With r2SCAN+rVV10, we obtain for a freestanding (100)-oriented cubic Fm-3m HfO<sub>2</sub> thin film with a thickness of 8 cation layers (bare surfaces, constrained to its original symmetry) (remark: not checked against measurements; keeps its phase only while its symmetry is held) a mean bond length of O bound to 2 cations (at the surface) of 1.95 Å, a mean Bader charge of O bound to 2 cations (at the surface) of -1.20 e, a mean bond length of O bound to 4 cations (at the surface) of 2.24 Å and a mean Bader charge of O bound to 4 cations (at the surface) of -1.39 e.

With r2SCAN+rVV10, we obtain for a free-standing (001) slab of monoclinic (P21/c) Hf<sub>0.5</sub>Zr<sub>0.5</sub>O<sub>2</sub> with 7 cation layers (alternating Hf/Zr atomic layers, clean surfaces) (remark: not checked against measurements) a mean bond length of O bound to 2 cations (at the face with the higher vacuum level) of 2.03 Å, a mean Bader charge of O bound to 2 cations (at the face with the higher vacuum level) of -1.28 e, a mean bond length of O bound to 3 cations (at the face with the higher vacuum level) of 2.06 Å, a mean Bader charge of O bound to 3 cations (at the face with the higher vacuum level) of -1.28 e, a mean bond length of O bound to 4 cations (at the face with the higher vacuum level) of 2.24 Å and a mean Bader charge of O bound to 4 cations (at the face with the higher vacuum level) of -1.37 e.

With r2SCAN+rVV10, we obtain for a free-standing (111) slab of polar orthorhombic (Pca21) ZrO<sub>2</sub> with 5 cation layers (P ∥ c, NH<sub>2</sub>⁻(ads) on the P+ face and H⁺(ads) on the P− face, 1 of each per 46 Å² cell) (remark: not checked against measurements) a mean bond length of O bound to 2 cations (at the polarization's negative face) of 2.01 Å, a mean Bader charge of O bound to 2 cations (at the polarization's negative face) of -1.28 e, a mean bond length of O bound to 3 cations (at the polarization's negative face) of 2.16 Å, a mean Bader charge of O bound to 3 cations (at the polarization's negative face) of -1.34 e, a mean bond length of O bound to 4 cations (at the polarization's negative face) of 2.19 Å and a mean Bader charge of O bound to 4 cations (at the polarization's negative face) of -1.34 e.